First-principles data

When BaOsCoO6(11-20) in P312, no. 149 (thickness t = 5.1 Å) is calculated with HSE12, the net magnetic moment is 0.3 μB/atom.
When SnHgS2(11-20) in P-3m1, no. 164 (thickness t = 9.1 Å) is calculated with rev-vdW-DF2, the electron affinity is 5.0 eV.
When the neutral Va_S defect in Mg4STe3 in Pmm2, no. 25 (simulation box of 32 atoms) is calculated with DFT-r2SCAN, the mean outward shift of the defect site's first shell of neighbours is -0.117 Å and the largest shift of a host atom is 0.308 Å.
We ran HSE12s on Mo7CrN8 in P3m1, no. 156 and found that its density of states within about 0.4 eV of the Fermi level is 0.276 states/eV per atom.
When Ta6WC7(100) in C2/m, no. 12 (thickness t = 9.8 Å) is calculated with WC, the work function is 3.6 eV.
When Au2Ag6Sb in Immm is calculated with DFT-HSE06, the calculated band gap is 0.0 eV.
When Li2MgZnN2 in R3m, no. 160 is calculated with SCAN+rVV10 (remark: doubtful: it includes the strain energy of another functional's geometry), the formation energy is -0.7 eV/atom.
When the neutral Va_V defect (next to 3 C and 3 N) in Nb3V2C2N3 in P3m1, no. 156 (simulation box of 40 atoms) is calculated with DFT-r2SCAN, the mean outward shift of the defect site's first shell of neighbours is 0.144 Å and the largest shift of a host atom is 0.170 Å.
We ran DFT-r2SCAN on Ba2TlPCl2(11-20) in P-6m2, no. 187 (thickness t = 6.7 Å) and found that its electron affinity is 2.4 eV.
We ran DFT-HSE06 on the Cd_Ga defect (site 2 of 3) in Ga3Al3AsSb5 in P3m1, no. 156 (1 in every 12 substituted) (remark: doubtful) and found that its calculated widest gap near the Fermi level is 0.583 eV, its net spin moment of the cell is 0.000 μB and its largest spin moment on one atom is 0.000 μB.
We ran SCAN on rutile titanium dioxide and found that its calculated widest gap near the Fermi level is 2.227 eV and its calculated gap between filled and empty levels is 2.227 eV. When it is measured, the band gap is 3.0 eV (rutile).
When NaLiSeO4 in I-4, no. 82 is calculated with DFT-r2SCAN, the formation energy is -1.5 eV/atom.
We ran DFT (LDA) on C substituting for N in ZrTiN in Pmmn (1 in 8) (remark: doubtful: it includes the strain energy of another functional's geometry) and found that its substitution energy is 2.6 eV.
We ran rVV10 on the neutral Va_Fe defect in iron tetrachloride (FeCl4) in Cmmm, no. 65 (simulation box of 40 atoms) and found that its mean outward shift of the defect site's first shell of neighbours is 0.221 Å and its largest shift of a host atom is 0.891 Å.
When the (100) surface of Cr8N in P42/mnm (16.5 Å film) is calculated with HSE12 (remark: doubtful: it includes the strain energy of another functional's geometry), the surface energy is 3.5 J/m2.
When AuAg6Zn2 in C2/m, no. 12 is calculated with DFT-PBEsol (remark: without LO-TO splitting), the highest zone-center phonon frequency is 191 cm-1.
We ran DFT-PBEsol on V substituting for Ti (site 2 of 2) in HfTi2RuO8 in Pmmm (1 in 6) (remark: not the ground state) and found that its density of states within about 0.4 eV of the Fermi level is 0.377 states/eV per atom, its spin polarisation near the Fermi level is -21.61 %, its net spin moment of the cell is 5.918 μB and its largest spin moment on one atom is 1.083 μB.
When a neutral In vacancy (site 1 of 4) in RhIn5 in Pmma (24-atom cell) is calculated with vdW-DF2, the density of states within about 0.4 eV of the Fermi level is 0.455 states/eV per atom.
We ran PET-OMat-S (machine-learned potential) on Ta3V2Ni in Cmmm, no. 65 and found that its bulk modulus is 187 GPa.
We ran DFT-PBEsol on the neutral Va_O defect in Cs2TeO2F4 in C2/m, no. 12 (relative to the pure elements, supercell of 36 atoms) and found that its formation energy is 0.6 eV.
We ran HSE12s on Nb2CN(110) in Cmc2_1, no. 36 (thickness t = 8.2 Å) and found that its calculated band gap is 0.0 eV.
When BaSr3La4N4Se4 in P1 is calculated with PET-OMat-S (machine-learned potential), the volume is 28 Å³/atom.
We ran PET-OMat-S (machine-learned potential) on Y2MnGa3 in P6_3/mmc, no. 194 and found that its formation energy is -0.5 eV/atom.
We ran rVV10 on SrB2MnO6 in R-3, no. 148 and found that its calculated widest gap near the Fermi level is 1.716 eV and its calculated gap between filled and empty levels is 1.716 eV.
When the neutral Va_O defect (3-fold site) in BaMnS2O8 in R-3, no. 148 (simulation box of 36 atoms) is calculated with r2SCAN+rVV10, the net spin moment of the cell is 15 μB and the largest spin moment on one atom is 4.416 μB.
When HgBi2(10-10) in P-3m1, no. 164 (thickness t = 15.6 Å) is calculated with rVV10 (remark: doubtful: it includes the strain energy of another functional's geometry), the surface energy is 0.6 J/m2.
When the Zr_Mo defect in Cr3Si-type Mo3Sn (1 in every 24 substituted) is calculated with DFT-HSE06, the substitution energy is -0.8 eV.
When Bi2S2Se in Immm, no. 71 is calculated with DFT-HSE06, the lattice constant a is 4.090 Å, the lattice constant b is 5.530 Å and the lattice constant c is 13.23 Å.
When Hg3CdTe4 in Pc is calculated with Stillinger-Weber (force field), the volume is 34 Å³/atom.
When the (111) surface of K2Po in Fm-3m (19.1 Å film) is calculated with DFT-HSE06, the ionization energy is 3.9 eV.
When SrCuZn3(100) in Cmcm, no. 63 (thickness t = 12.0 Å) is calculated with HSEsol, the work function is 3.5 eV.
We ran DFT-PBEsol on B19 WIr(001) (thickness t = 14.4 Å) and found that its work function is 5.2 eV.